formula  space group  case  method  result
YSc2RhAl3Si2  Amm2  neutral Rh vacancy, 36-atom cell, from the pure elements  r2SCAN meta-GGA  formation enthalpy 3.8 eV
Fr2NbSeBr5  No. 107  -  HSE06 hybrid DFT  formation energy -1.4 eV atom⁻¹